compound  symmetry  system  method  remark  result
triclinic Cs3YF6  P-1  O replacing F (OF) (site 1 of 3), 1-in-18 replacement  DFT-PBEsol  -  a-axis lattice constant 6.883 Å; unit cell dimension b 6.741 Å; cell parameter along the c axis 6.994 Å; mean nearest-neighbor distance d_NN of the dopant site 2.262 Å; lattice volume change on a per-atom basis 0.379 %
tetragonal Mg2ScZn  I4/mmm  -  hybrid DFT (HSE06)  doubtful: it includes the strain energy of another functional's geometry  ΔE_f -0.18 eV/atom
Te2As2S  R-3m  -  PET-OMat-S+D3(BJ) (machine-learned potential)  -  shear modulus (VRH average) 24.58 GPa; E_VRH 62.71 GPa; elastic stiffness constant C11 115.5 GPa; elastic stiffness constant C12 28.45 GPa; elastic stiffness constant C13 22.33 GPa; elastic stiffness constant C33 61.74 GPa
orthorhombic Ti2NbAl9 (001)  Immm  17.2 Å thin film  DFT-PBEsol  -  DOS near E_F (about ±0.2 eV) 0.489 states/eV per atom
monoclinic Ga2Ti2O7  P21/c  Cd replacing Ga (CdGa), 1-in-8 replacement  hybrid DFT (HSE06)  -  a-axis lattice constant 5.216 Å; unit cell dimension b 9.848 Å; cell parameter along the c axis 5.505 Å; mean dopant–neighbour distance over the 5 closest atoms 2.261 Å; lattice volume change on a per-atom basis 0.141 %
kotulskite (PdTe)  -  (11-20) surface, 8.3 Å thin film  DFT (r2SCAN)  -  work function Φ 4.85 eV
rhombohedral In7As3Sb4  R3m  -  BEEF-vdW  doubtful: it includes the strain energy of another functional's geometry  ΔE_f -0.12 eV/atom
orthorhombic Ba2In2O5  -  Cd replacing In (CdIn) (6-fold site), 1-in-8 replacement  optPBE-vdW  doubtful: it includes the strain energy of another functional's geometry  energy of substitution 2.32 eV
monoclinic Sn4GeSe10  C2/m  -  HSE06+D3  -  average interlayer spacing 6.336 Å
Sr2HfSnO6  P21/c  Zr substituting for Hf, 1 in 4  DFT-PBEsol  -  theoretical width of the largest electronic gap close to E_F 4.229 eV; theoretical E_gap (HOMO-LUMO) 4.229 eV
TaW5  C2/m  (100) surface, 14.3 Å film  BEEF-vdW  doubtful: it includes the strain energy of another functional's geometry  E_surf 4.21 J m-2
tetragonal Co2Pt3 (110)  I4/mmm  3.8 Å thin film  hybrid DFT (HSE06)  doubtful: it includes the strain energy of another functional's geometry  E_surf 2.09 J m-2